[DFT (PBEsol)] Nb17O47 in P2/m, #10: average first-shell bond length around the Nb site = 1.982 Å
[DFT (PBEsol)] Nb8Co4SnSb3 in Cm: average first-shell bond length around the Nb site = 2.540 Å